Computed values

Formula, Space group, System, Theory, Lowest ω_opt(Γ) (< 0 if imaginary) [cm^-1]
WNi3In2, P4/mmm, -, DFT (PBEsol), 80.19
CuSnBi, F-43m, -, DFT (PBEsol), 87.64
Al2NP, R3m, at a pressure of 5 GPa, r2SCAN meta-GGA, 159.9
TiNi2In, Fm-3m, -, GAM, 153.6
carbon ditelluride (CTe2), Pa-3, -, DFT-LDA, 19.06
Sc3Se2SF3, R32, -, DFT (PBEsol), 100.2
Ta7Ir, I4/mmm, -, HSE03, 109.8
In3GaN2As2, Cmm2, -, PET-OMat-S (machine-learned potential), 63.85